Simulation summary

[r2SCAN+U] Ge2Mn5O20Ti3 in P2/m (remark: the magnetic order is undecided): net magnetic moment μ = 0.10 Bohr magnetons per atom
[r2SCAN+rVV10] K2Cu3Se3 in P63/mcm, (11-21) surface: surface energy = 0.35 J/m²
[r²SCAN] V2W (100) in Fd-3m: surface energy = 3.31 J/m²
[r2SCAN+rVV10] Ba2Ca2OSb2 in I4/mmm: formation enthalpy = -1.92 eV atom⁻¹